Relaxed structures from a DFT study of interstitial Si at the Frank partial of vacancy type in Si (Fd-3m)

They can include metastable forms and reference structures, such as a clean host or a free molecule. Learned potentials proposed many of the starting structures, and made any amorphous part.

The defect in the dipole's cell (Si617), relaxed in r2SCAN:
617
Lattice="21.269 -20.057 -2.2998 19.0102 20.057 1.6686 0 0 15.3992" pbc="T T T"
Si 31.865 -7.104 -0.551
Si 34.039 -6.092 -0.58
Si 34.052 -3.703 -0.6
Si 36.272 -2.802 -0.62
Si 29.623 -3.411 -0.525
Si 22.978 -13.394 -0.36
Si 23.013 -11.044 -0.363
Si 29.712 -10.625 -0.444
Si 25.243 -10.187 -0.392
Si 25.277 -7.835 -0.389
Si 20.745 -7.291 -0.356
Si 27.466 -6.867 -0.425
Si 20.749 -4.982 -0.353
Si 27.494 -4.511 -0.392
Si 22.953 -4.206 -0.362
Si 18.628 -1.131 -0.373
Si 18.405 -17.28 -0.342
Si 20.683 -16.527 -0.348
Si 20.72 -14.178 -0.34
Si 16.171 -13.314 -0.298
Si 16.194 -10.948 -0.292
Si 18.477 -10.334 -0.327
Si 18.503 -8.014 -0.336
Si 14.025 -6.862 -0.291
Si 14.048 -4.53 -0.328
Si 16.357 -4.161 -0.345
Si 22.824 -1.92 -0.306
Si 24.946 -1.1 -0.256
Si 11.755 -9.683 -0.187
Si 11.734 -7.299 -0.16
Si 7.352 -6.025 -0.08
Si 24.896 1.166 -0.108
Si 7.389 -3.614 -0.041
Si 9.663 -2.872 -0.046
Si 2.807 -0.374 0.043
Si 7.312 0.443 0.133
Si 27.169 1.424 0.14
Si 9.551 -0.344 0.247
Si 30.79 0.298 1.098
Si 33.005 -0.461 1.229
Si 32.924 -2.912 1.321
Si 13.2 -1.359 1.273
Si 39.685 -0.379 1.303
Si 37.433 0.39 1.278
Si 30.749 -6.422 1.409
Si 30.787 -4.027 1.388
Si 15.48 -1.136 1.427
Si 30.599 2.927 1.364
Si 32.867 3.661 1.372
Si 32.905 6.089 1.411
Si 26.359 -13.27 1.54
Si 26.389 -10.898 1.529
Si 28.576 -9.916 1.492
Si 28.616 -7.535 1.491
Si 24.125 -7.144 1.542
Si 26.319 -3.871 1.541
Si 15.464 1.127 1.52
Si 28.518 7.463 1.548
Si 21.838 -17.287 1.577
Si 24.101 -16.492 1.57
Si 17.303 -14.122 1.618
Si 24.126 -14.131 1.563
Si 19.581 -13.423 1.592
Si 19.615 -11.083 1.593
Si 21.87 -10.318 1.567
Si 15.104 -10.084 1.641
Si 21.897 -7.985 1.566
Si 15.11 -7.739 1.627
Si 17.401 -7.235 1.592
Si 17.431 -4.938 1.58
Si 24.129 -4.814 1.559
Si 19.651 -4.222 1.574
Si 12.974 -3.642 1.595
Si 19.647 -1.916 1.557
Si 21.793 -1.144 1.613
Si 17.574 1.948 1.594
Si 26.224 4.602 1.631
Si 26.247 6.94 1.608
Si 28.502 9.825 1.55
Si 21.795 10.37 1.647
Si 24.073 11.004 1.612
Si 24.089 13.364 1.624
Si 12.829 -10.629 1.715
Si 26.11 -1.57 1.698
Si 21.728 1.156 1.676
Si 17.369 4.224 1.674
Si 23.933 4.201 1.658
Si 12.78 4.403 1.738
Si 19.565 5.008 1.662
Si 19.549 7.315 1.671
Si 14.993 7.791 1.712
Si 21.783 8.052 1.65
Si 15.024 10.15 1.715
Si 17.247 11.038 1.684
Si 17.276 13.39 1.682
Si 19.528 14.191 1.661
Si 19.555 16.541 1.669
Si 21.827 17.302 1.659
Si 8.406 -6.953 1.835
Si 10.658 -6.346 1.79
Si 10.668 -3.931 1.837
Si 23.867 1.926 1.784
Si 12.805 6.777 1.753
Si 10.569 10.557 1.77
Si 3.968 -3.534 1.908
Si 6.24 -2.784 1.899
Si 3.981 2.802 1.946
Si 10.695 3.136 1.933
Si 6.221 3.654 1.937
Si 6.232 6.044 1.912
Si 8.415 7.033 1.879
Si 6.188 -0.377 2.031
Si 3.947 0.412 1.981
Si 27.713 0.139 2.074
Si 10.579 0.676 2.229
Si 29.745 -0.698 2.961
Si 12.63 -0.113 3.142
Si 29.604 -3.183 3.242
Si 36.283 -2.799 3.236
Si 36.325 -0.402 3.208
Si 34.099 0.396 3.165
Si 31.885 -7.125 3.322
Si 34.044 -6.079 3.27
Si 34.057 -3.68 3.251
Si 34.013 2.816 3.279
Si 36.281 3.568 3.266
Si 29.61 3.986 3.343
Si 29.715 -10.629 3.41
Si 27.48 -6.818 3.419
Si 27.517 -4.44 3.436
Si 16.479 -1.897 3.371
Si 14.259 1.579 3.444
Si 29.609 6.421 3.396
Si 31.856 7.036 3.355
Si 18.418 -17.278 3.519
Si 20.692 -16.524 3.508
Si 20.725 -14.174 3.513
Si 22.983 -13.388 3.492
Si 23.019 -11.037 3.487
Si 18.473 -10.339 3.523
Si 25.25 -10.171 3.458
Si 18.496 -8.02 3.514
Si 25.287 -7.812 3.458
Si 20.736 -7.298 3.494
Si 20.734 -4.991 3.498
Si 14.044 -4.535 3.52
Si 16.352 -4.164 3.504
Si 22.934 -4.217 3.489
Si 18.623 -1.134 3.471
Si 18.568 1.165 3.529
Si 27.307 3.692 3.549
Si 25.162 7.801 3.535
Si 25.162 10.147 3.529
Si 27.429 10.727 3.482
Si 16.17 -13.318 3.552
Si 16.19 -10.954 3.558
Si 14.021 -6.869 3.557
Si 22.775 -1.935 3.552
Si 24.883 -1.114 3.61
Si 20.708 1.94 3.591
Si 13.984 3.857 3.635
Si 20.651 4.246 3.586
Si 16.17 4.81 3.609
Si 22.861 4.975 3.582
Si 16.163 7.136 3.628
Si 22.88 7.275 3.574
Si 18.384 7.994 3.6
Si 18.4 10.327 3.602
Si 13.884 10.86 3.649
Si 20.649 11.108 3.575
Si 13.912 13.234 3.642
Si 20.676 13.447 3.58
Si 16.132 14.128 3.611
Si 22.948 14.164 3.552
Si 16.15 16.493 3.605
Si 18.404 17.301 3.597
Si 11.754 -9.695 3.657
Si 11.73 -7.307 3.687
Si 24.852 1.154 3.733
Si 11.669 7.465 3.692
Si 11.707 9.85 3.69
Si 7.348 -6.011 3.766
Si 7.388 -3.605 3.807
Si 9.664 -2.87 3.803
Si 9.558 6.304 3.803
Si 2.805 -0.374 3.894
Si 0.553 0.394 3.87
Si 27.128 1.4 3.905
Si 7.36 2.873 3.865
Si 9.548 3.879 3.852
Si 7.311 0.442 3.982
Si 9.551 -0.343 4.094
Si 30.737 0.345 4.946
Si 13.209 -1.359 5.124
Si 32.969 -0.441 5.053
Si 37.449 0.393 5.145
Si 30.728 -6.359 5.222
Si 30.74 -3.923 5.175
Si 32.913 -2.885 5.165
Si 39.695 -0.379 5.163
Si 30.601 2.909 5.234
Si 32.869 3.655 5.222
Si 28.575 -9.904 5.335
Si 28.616 -7.517 5.329
Si 15.489 -1.136 5.282
Si 32.905 6.08 5.263
Si 28.543 7.379 5.342
Si 21.84 -17.286 5.434
Si 24.102 -16.49 5.423
Si 24.127 -14.129 5.414
Si 19.579 -13.424 5.443
Si 26.359 -13.267 5.389
Si 19.613 -11.084 5.443
Si 26.39 -10.892 5.377
Si 21.869 -10.319 5.416
Si 21.894 -7.986 5.414
Si 17.398 -7.237 5.442
Si 24.122 -7.144 5.389
Si 17.425 -4.939 5.431
Si 24.127 -4.816 5.403
Si 19.643 -4.223 5.425
Si 26.317 -3.871 5.379
Si 12.977 -3.641 5.444
Si 19.622 -1.917 5.411
Si 15.465 1.127 5.38
Si 26.255 6.931 5.447
Si 28.514 9.772 5.372
Si 24.064 11.023 5.448
Si 17.299 -14.124 5.47
Si 15.103 -10.084 5.49
Si 15.108 -7.739 5.476
Si 26.081 -1.578 5.543
Si 21.762 -1.145 5.469
Si 21.715 1.156 5.529
Si 17.576 1.946 5.46
Si 17.362 4.222 5.525
Si 23.943 4.196 5.501
Si 26.243 4.592 5.466
Si 19.554 5.009 5.511
Si 19.544 7.316 5.521
Si 21.776 8.054 5.499
Si 21.791 10.374 5.495
Si 17.249 11.037 5.534
Si 17.279 13.39 5.532
Si 24.085 13.377 5.466
Si 19.53 14.192 5.511
Si 19.556 16.542 5.519
Si 21.827 17.301 5.51
Si 12.828 -10.627 5.564
Si 10.66 -6.342 5.636
Si 23.853 1.924 5.635
Si 12.782 4.399 5.586
Si 12.808 6.771 5.6
Si 14.995 7.788 5.562
Si 15.028 10.147 5.566
Si 10.577 10.541 5.633
Si 8.409 -6.95 5.667
Si 10.67 -3.928 5.685
Si 8.416 7.03 5.731
Si 3.97 -3.537 5.76
Si 6.241 -2.785 5.75
Si 27.709 0.113 5.834
Si 3.946 0.412 5.831
Si 3.978 2.802 5.796
Si 10.696 3.133 5.782
Si 6.22 3.653 5.787
Si 6.231 6.043 5.762
Si 6.188 -0.378 5.881
Si 10.577 0.674 6.078
Si 29.721 -0.704 6.808
Si 12.625 -0.116 6.991
Si 34.057 0.393 7.012
Si 31.88 -7.117 7.125
Si 34.041 -6.075 7.11
Si 34.047 -3.675 7.091
Si 29.595 -3.186 7.092
Si 36.275 -2.798 7.082
Si 36.299 -0.401 7.054
Si 34 2.814 7.136
Si 36.273 3.566 7.121
Si 29.715 -10.628 7.249
Si 16.488 -1.891 7.231
Si 29.609 3.991 7.209
Si 29.609 6.425 7.245
Si 31.855 7.038 7.202
Si 22.98 -13.389 7.342
Si 23.017 -11.037 7.336
Si 25.248 -10.171 7.306
Si 25.285 -7.812 7.305
Si 20.735 -7.298 7.343
Si 27.479 -6.82 7.264
Si 20.734 -4.991 7.346
Si 27.51 -4.443 7.277
Si 22.932 -4.217 7.335
Si 18.634 -1.131 7.34
Si 14.25 1.578 7.297
Si 25.151 7.849 7.345
Si 27.432 10.731 7.295
Si 18.402 -17.279 7.377
Si 20.682 -16.526 7.362
Si 20.721 -14.176 7.364
Si 16.165 -13.317 7.402
Si 16.19 -10.951 7.408
Si 18.472 -10.338 7.372
Si 18.496 -8.019 7.364
Si 14.028 -6.858 7.406
Si 14.051 -4.527 7.371
Si 16.359 -4.158 7.358
Si 22.757 -1.936 7.399
Si 18.589 1.168 7.393
Si 27.305 3.691 7.387
Si 20.649 4.248 7.43
Si 22.857 4.976 7.418
Si 22.881 7.278 7.416
Si 25.157 10.18 7.356
Si 20.65 11.109 7.426
Si 20.677 13.447 7.431
Si 22.951 14.16 7.405
Si 18.409 17.301 7.45
Si 11.76 -9.675 7.503
Si 11.736 -7.293 7.536
Si 24.858 -1.111 7.454
Si 20.734 1.943 7.462
Si 13.983 3.857 7.488
Si 16.17 4.809 7.463
Si 16.164 7.135 7.479
Si 11.675 7.45 7.541
Si 18.384 7.994 7.453
Si 11.721 9.829 7.539
Si 18.401 10.327 7.454
Si 13.887 10.861 7.497
Si 13.918 13.239 7.488
Si 16.137 14.128 7.463
Si 16.155 16.493 7.459
Si 7.353 -6.024 7.614
Si 24.852 1.157 7.582
Si 7.389 -3.614 7.656
Si 9.664 -2.873 7.653
Si 2.81 -0.375 7.747
Si 0.561 0.394 7.726
Si 27.135 1.379 7.665
Si 7.361 2.871 7.714
Si 9.549 3.875 7.701
Si 9.56 6.298 7.652
Si 7.311 0.441 7.832
Si 9.55 -0.345 7.944
Si 30.68 0.298 8.824
Si 32.933 -0.457 8.904
Si 30.745 -6.411 9.045
Si 30.76 -4.006 8.983
Si 32.905 -2.907 9.015
Si 13.202 -1.36 8.974
Si 39.686 -0.379 9.009
Si 37.435 0.391 8.99
Si 15.481 -1.136 9.132
Si 30.572 2.939 9.129
Si 32.849 3.658 9.077
Si 32.898 6.09 9.115
Si 28.527 7.471 9.147
Si 26.359 -13.27 9.237
Si 26.389 -10.897 9.224
Si 28.575 -9.914 9.179
Si 28.615 -7.532 9.169
Si 24.119 -7.148 9.236
Si 24.122 -4.819 9.249
Si 26.307 -3.882 9.219
Si 15.459 1.128 9.229
Si 26.194 4.721 9.216
Si 28.508 9.832 9.199
Si 21.842 -17.288 9.28
Si 24.103 -16.492 9.271
Si 17.288 -14.126 9.323
Si 24.127 -14.132 9.262
Si 19.571 -13.427 9.294
Si 19.61 -11.086 9.293
Si 21.866 -10.321 9.266
Si 15.118 -10.06 9.34
Si 21.893 -7.987 9.262
Si 15.121 -7.719 9.327
Si 17.412 -7.222 9.293
Si 17.442 -4.925 9.283
Si 19.663 -4.211 9.28
Si 12.976 -3.642 9.295
Si 19.659 -1.905 9.276
Si 21.807 -1.131 9.343
Si 17.569 1.948 9.308
Si 23.933 4.208 9.34
Si 26.239 7.027 9.251
Si 21.783 8.054 9.347
Si 21.796 10.373 9.344
Si 24.073 11.008 9.307
Si 24.089 13.366 9.321
Si 12.846 -10.591 9.414
Si 26.064 -1.589 9.37
Si 21.781 1.172 9.396
Si 17.368 4.224 9.377
Si 12.781 4.398 9.439
Si 19.564 5.009 9.364
Si 19.549 7.316 9.372
Si 14.995 7.788 9.412
Si 15.029 10.146 9.414
Si 17.251 11.037 9.385
Si 17.28 13.389 9.384
Si 19.531 14.191 9.363
Si 19.558 16.541 9.371
Si 21.829 17.3 9.362
Si 8.409 -6.957 9.524
Si 10.66 -6.344 9.488
Si 10.668 -3.93 9.536
Si 23.939 1.933 9.531
Si 12.809 6.77 9.454
Si 10.576 10.546 9.456
Si 3.971 -3.539 9.611
Si 6.243 -2.789 9.6
Si 27.711 0.073 9.583
Si 3.983 2.801 9.646
Si 10.695 3.132 9.633
Si 6.222 3.653 9.636
Si 6.232 6.043 9.61
Si 8.416 7.031 9.575
Si 6.191 -0.381 9.732
Si 3.951 0.41 9.683
Si 10.575 0.673 9.928
Si 29.626 -1.006 10.537
Si 12.622 -0.115 10.842
Si 34.045 0.386 10.847
Si 34.05 -3.7 10.932
Si 29.555 -3.379 10.88
Si 36.27 -2.802 10.93
Si 36.291 -0.403 10.9
Si 31.871 -7.112 10.986
Si 34.04 -6.091 10.957
Si 33.96 2.809 10.994
Si 36.246 3.563 10.98
Si 29.562 4.259 10.972
Si 31.868 7.086 11.048
Si 29.712 -10.626 11.101
Si 27.459 -6.873 11.109
Si 27.467 -4.52 11.119
Si 16.482 -1.892 11.077
Si 14.247 1.578 11.147
Si 27.263 3.939 11.109
Si 29.598 6.603 11.052
Si 18.408 -17.283 11.216
Si 20.685 -16.528 11.206
Si 20.72 -14.179 11.211
Si 22.978 -13.395 11.19
Si 23.011 -11.046 11.185
Si 18.478 -10.33 11.223
Si 25.241 -10.189 11.155
Si 18.508 -8.008 11.215
Si 25.27 -7.838 11.153
Si 20.751 -7.282 11.195
Si 20.761 -4.97 11.2
Si 14.05 -4.528 11.222
Si 16.358 -4.159 11.206
Si 22.968 -4.187 11.195
Si 18.627 -1.13 11.184
Si 18.587 1.169 11.234
Si 27.314 1.65 11.228
Si 25.168 7.813 11.226
Si 25.165 10.154 11.226
Si 27.435 10.722 11.159
Si 16.156 -13.308 11.253
Si 16.192 -10.941 11.258
Si 14.027 -6.859 11.258
Si 22.847 -1.896 11.272
Si 24.976 -1.071 11.342
Si 20.732 1.944 11.297
Si 13.984 3.857 11.339
Si 20.661 4.25 11.285
Si 16.171 4.812 11.312
Si 22.872 4.982 11.273
Si 16.164 7.137 11.329
Si 22.886 7.281 11.268
Si 18.387 7.995 11.302
Si 18.403 10.327 11.304
Si 13.884 10.861 11.341
Si 20.653 11.107 11.277
Si 13.913 13.235 11.33
Si 20.679 13.445 11.282
Si 16.132 14.128 11.31
Si 22.953 14.157 11.256
Si 16.15 16.493 11.306
Si 18.405 17.3 11.298
Si 11.759 -9.677 11.359
Si 11.734 -7.294 11.389
Si 11.67 7.463 11.388
Si 11.709 9.847 11.381
Si 7.353 -6.025 11.467
Si 7.39 -3.615 11.508
Si 9.664 -2.873 11.504
Si 25.041 1.196 11.468
Si 9.559 6.303 11.5
Si 2.809 -0.376 11.594
Si 0.558 0.393 11.572
Si 7.361 2.872 11.564
Si 9.548 3.878 11.55
Si 7.312 0.441 11.682
Si 9.55 -0.345 11.795
Si 30.636 -0.336 12.572
Si 29.189 1.464 12.644
Si 32.967 -0.528 12.73
Si 13.2 -1.36 12.824
Si 37.435 0.388 12.833
Si 30.727 -6.396 12.913
Si 30.727 -3.984 12.867
Si 32.922 -2.955 12.864
Si 39.686 -0.38 12.855
Si 32.785 3.667 12.928
Si 28.574 -9.916 13.034
Si 28.607 -7.536 13.028
Si 15.48 -1.136 12.98
Si 30.383 3.443 13.012
Si 32.883 6.099 12.963
Si 21.841 -17.288 13.127
Si 24.103 -16.493 13.12
Si 24.126 -14.133 13.112
Si 19.574 -13.424 13.139
Si 26.359 -13.272 13.088
Si 19.614 -11.082 13.142
Si 26.387 -10.9 13.076
Si 21.871 -10.316 13.115
Si 21.903 -7.98 13.114
Si 17.409 -7.226 13.142
Si 24.134 -7.139 13.09
Si 17.439 -4.929 13.13
Si 24.154 -4.804 13.109
Si 19.66 -4.214 13.125
Si 26.358 -3.867 13.092
Si 12.975 -3.643 13.145
Si 19.651 -1.909 13.113
Si 15.46 1.127 13.076
Si 28.533 7.448 13.052
Si 28.509 9.815 13.075
Si 17.292 -14.124 13.164
Si 15.113 -10.067 13.192
Si 15.118 -7.725 13.177
Si 26.216 -1.55 13.244
Si 21.797 -1.135 13.176
Si 21.782 1.166 13.217
Si 17.569 1.949 13.151
Si 17.369 4.225 13.226
Si 23.953 4.213 13.197
Si 26.247 4.618 13.151
Si 19.566 5.01 13.213
Si 26.257 6.951 13.151
Si 19.551 7.316 13.222
Si 21.785 8.053 13.199
Si 21.797 10.371 13.197
Si 17.249 11.037 13.233
Si 24.074 11.006 13.161
Si 17.277 13.39 13.232
Si 24.09 13.364 13.173
Si 19.53 14.19 13.211
Si 19.556 16.54 13.219
Si 21.829 17.299 13.211
Si 12.84 -10.603 13.267
Si 10.659 -6.345 13.34
Si 23.935 1.938 13.332
Si 12.78 4.404 13.288
Si 12.805 6.778 13.302
Si 14.994 7.792 13.261
Si 15.025 10.15 13.263
Si 10.571 10.551 13.313
Si 8.409 -6.958 13.379
Si 10.668 -3.931 13.387
Si 6.242 -2.789 13.45
Si 8.415 7.032 13.426
Si 3.971 -3.539 13.46
Si 3.95 0.411 13.53
Si 3.982 2.801 13.495
Si 10.695 3.136 13.482
Si 6.222 3.654 13.485
Si 6.232 6.043 13.459
Si 6.19 -0.38 13.581
Si 10.575 0.676 13.778
Si 27.928 -0.037 13.946
Si 29.843 -1.057 14.691
Si 36.288 -0.404 14.739
Si 12.623 -0.114 14.691
Si 34.039 0.379 14.69
Si 33.969 2.808 14.815
Si 36.253 3.564 14.806
Si 16.483 -1.894 14.924
Si 31.856 7.07 14.913
Si 14.247 1.581 14.994
Si 29.55 4.24 15.038
Si 29.58 6.588 15.016
Si 27.434 10.722 15.022
Si 18.592 1.168 15.072
Si 20.738 1.942 15.128
Si 27.292 3.724 15.109
Si 20.663 4.248 15.132
Si 22.873 4.978 15.125
Si 22.886 7.277 15.121
Si 25.169 7.807 15.084
Si 25.165 10.15 15.079
Si 20.652 11.107 15.127
Si 20.677 13.445 15.131
Si 22.952 14.157 15.106
Si 18.403 17.299 15.146
Si 13.983 3.86 15.187
Si 16.171 4.813 15.16
Si 16.163 7.139 15.178
Si 11.668 7.466 15.24
Si 18.386 7.995 15.151
Si 11.707 9.85 15.236
Si 18.401 10.327 15.154
Si 13.882 10.862 15.194
Si 13.909 13.238 15.185
Si 16.13 14.128 15.16
Si 16.149 16.492 15.154
Si 0.557 0.393 15.419
Si 7.361 2.874 15.414
Si 9.548 3.88 15.401
Si 9.558 6.306 15.351
